Q: What does r²SCAN give for Cu4SiP8 (space group I41/a)?
A: The root-mean-square displacement of Cu along one axis at 0 K is 0.049 Å, the root-mean-square displacement of Si along one axis at 0 K is 0.047 Å and the root-mean-square displacement of P along one axis at 0 K is 0.047 Å.

Q: What does r²SCAN give for hexagonal Sn3La5Br (space group P63/mcm)?
A: The root-mean-square displacement of La along one axis at 0 K is 0.040 Å, the root-mean-square displacement of Sn along one axis at 0 K is 0.041 Å and the root-mean-square displacement of Br along one axis at 0 K is 0.044 Å.

Q: What does r²SCAN give for tetragonal BeMgSe2 (space group I-42d)?
A: The root-mean-square displacement of Mg along one axis at 0 K is 0.059 Å, the root-mean-square displacement of Be along one axis at 0 K is 0.070 Å and the root-mean-square displacement of Se along one axis at 0 K is 0.042 Å.

Task: estimate the r²SCAN result for orthorhombic calcium orthostannate (space group Imma).
Answer: root-mean-square displacement of Ca along one axis at 0 K 0.046 Å, root-mean-square displacement of Sn along one axis at 0 K 0.031 Å and root-mean-square displacement of O along one axis at 0 K 0.055 Å

Q: What does r²SCAN give for rhombohedral Ba3InB3O9 (space group R-3)?
A: The root-mean-square displacement of Ba along one axis at 0 K is 0.036 Å, the root-mean-square displacement of In along one axis at 0 K is 0.033 Å, the root-mean-square displacement of B along one axis at 0 K is 0.053 Å and the root-mean-square displacement of O along one axis at 0 K is 0.060 Å.

Q: What does r²SCAN give for rhombohedral RhYSr3O6 (space group R-3c)?
A: The root-mean-square displacement of Sr along one axis at 0 K is 0.038 Å, the root-mean-square displacement of Y along one axis at 0 K is 0.034 Å, the root-mean-square displacement of Rh along one axis at 0 K is 0.030 Å and the root-mean-square displacement of O along one axis at 0 K is 0.057 Å.

Task: estimate the r²SCAN result for tetragonal copper aluminate (space group I41/amd).
Answer: root-mean-square displacement of Cu along one axis at 0 K 0.046 Å, root-mean-square displacement of Al along one axis at 0 K 0.043 Å and root-mean-square displacement of O along one axis at 0 K 0.049 Å

Task: estimate the r²SCAN result for trigonal CsK2ScP2O8 (space group P-3m1).
Answer: root-mean-square displacement of Cs along one axis at 0 K 0.044 Å, root-mean-square displacement of K along one axis at 0 K 0.061 Å, root-mean-square displacement of Sc along one axis at 0 K 0.041 Å, root-mean-square displacement of P along one axis at 0 K 0.040 Å and root-mean-square displacement of O along one axis at 0 K 0.065 Å

Task: estimate the r²SCAN result for rhombohedral RhY6O12 (space group R-3).
Answer: root-mean-square displacement of Y along one axis at 0 K 0.035 Å, root-mean-square displacement of Rh along one axis at 0 K 0.030 Å and root-mean-square displacement of O along one axis at 0 K 0.056 Å

Q: What does r2SCAN+U give for orthorhombic ScFeMgO4 (space group Imma)?
A: The root-mean-square displacement of Mg along one axis at 0 K is 0.049 Å, the root-mean-square displacement of Fe along one axis at 0 K is 0.038 Å, the root-mean-square displacement of Sc along one axis at 0 K is 0.040 Å and the root-mean-square displacement of O along one axis at 0 K is 0.053 Å.

Q: What does r2SCAN+U give for orthorhombic NiTeO4 (space group Imma)?
A: The root-mean-square displacement of Ni along one axis at 0 K is 0.040 Å, the root-mean-square displacement of Te along one axis at 0 K is 0.030 Å and the root-mean-square displacement of O along one axis at 0 K is 0.053 Å.

Q: What does r2SCAN+rVV10 give for rhombohedral ZrIn3Y3Te8 (space group R-3m)?
A: The root-mean-square displacement of Y along one axis at 0 K is 0.043 Å, the root-mean-square displacement of In along one axis at 0 K is 0.051 Å, the root-mean-square displacement of Zr along one axis at 0 K is 0.043 Å and the root-mean-square displacement of Te along one axis at 0 K is 0.040 Å.

Q: What does r²SCAN give for Ca2Al(SO4)2ClF2·4H2O (space group I4/m)?
A: The root-mean-square displacement of Ca along one axis at 0 K is 0.050 Å, the root-mean-square displacement of Al along one axis at 0 K is 0.051 Å, the root-mean-square displacement of H along one axis at 0 K is 0.140 Å, the root-mean-square displacement of S along one axis at 0 K is 0.045 Å, the root-mean-square displacement of Cl along one axis at 0 K is 0.068 Å and the root-mean-square displacement of O along one axis at 0 K is 0.068 Å.

Task: estimate the r²SCAN result for double perovskite NbGdSr2O6.
Answer: root-mean-square displacement of Sr along one axis at 0 K 0.042 Å, root-mean-square displacement of Gd along one axis at 0 K 0.031 Å, root-mean-square displacement of Nb along one axis at 0 K 0.032 Å and root-mean-square displacement of O along one axis at 0 K 0.061 Å

Task: estimate the r2SCAN+rVV10 result for rhombohedral cesium nonachlorodithallate(III) (space group R-3c).
Answer: root-mean-square displacement of Cs along one axis at 0 K 0.052 Å, root-mean-square displacement of Tl along one axis at 0 K 0.040 Å and root-mean-square displacement of Cl along one axis at 0 K 0.066 Å

Q: What does r2SCAN+U give for monoclinic Mn4CoO8 (space group C2/m)?
A: The root-mean-square displacement of Co along one axis at 0 K is 0.034 Å, the root-mean-square displacement of Mn along one axis at 0 K is 0.039 Å and the root-mean-square displacement of O along one axis at 0 K is 0.051 Å.

Q: What does r²SCAN give for cadmoindite (cadmium indium sulfide)?
A: The root-mean-square displacement of Cd along one axis at 0 K is 0.043 Å, the root-mean-square displacement of In along one axis at 0 K is 0.041 Å and the root-mean-square displacement of S along one axis at 0 K is 0.051 Å.

Q: What does r2SCAN+U give for orthorhombic FeLiSe4O10 (space group Pnc2)?
A: The root-mean-square displacement of Li along one axis at 0 K is 0.095 Å, the root-mean-square displacement of Fe along one axis at 0 K is 0.042 Å, the root-mean-square displacement of Se along one axis at 0 K is 0.039 Å and the root-mean-square displacement of O along one axis at 0 K is 0.064 Å.

Q: What does r²SCAN give for Ti3P-type Nb3Si?
A: The root-mean-square displacement of Nb along one axis at 0 K is 0.034 Å and the root-mean-square displacement of Si along one axis at 0 K is 0.045 Å.

Q: What does r2SCAN+U give for Ti2VO4 (space group Fdd2)?
A: The root-mean-square displacement of Ti along one axis at 0 K is 0.040 Å, the root-mean-square displacement of V along one axis at 0 K is 0.038 Å and the root-mean-square displacement of O along one axis at 0 K is 0.053 Å.

Task: estimate the r2SCAN+U result for monoclinic ferric titanate (space group C2/c).
Answer: root-mean-square displacement of Fe along one axis at 0 K 0.039 Å, root-mean-square displacement of Ti along one axis at 0 K 0.041 Å and root-mean-square displacement of O along one axis at 0 K 0.054 Å

Q: What does r2SCAN+U give for Sc2V4O9 (space group P2/c)?
A: The root-mean-square displacement of Sc along one axis at 0 K is 0.040 Å, the root-mean-square displacement of V along one axis at 0 K is 0.038 Å and the root-mean-square displacement of O along one axis at 0 K is 0.053 Å.

Q: What does r²SCAN give for orthorhombic Co2TaB4 (space group Immm)?
A: The root-mean-square displacement of Ta along one axis at 0 K is 0.024 Å, the root-mean-square displacement of Co along one axis at 0 K is 0.036 Å and the root-mean-square displacement of B along one axis at 0 K is 0.053 Å.

Task: estimate the r²SCAN result for orthorhombic BeHgSe2 (space group Pna21).
Answer: root-mean-square displacement of Hg along one axis at 0 K 0.043 Å, root-mean-square displacement of Be along one axis at 0 K 0.070 Å and root-mean-square displacement of Se along one axis at 0 K 0.042 Å